Simulation summary

Q: What does one-shot HSE06 on r2SCAN+rVV10 orbitals and geometries give for an M-phase (P21/c) ZrO₂ (001) film with 8 layers of metal ions and vacuum on both sides (in-plane cell optimized, areas taken as A0 (as cut), no surface passivation) (remark: not checked against measurements)?
A: The E_surf (mean of both faces) is 1.31 J m-2 and the relative energy with the bulk monoclinic (P21/c) phase set to zero is 274.6 meV per cation.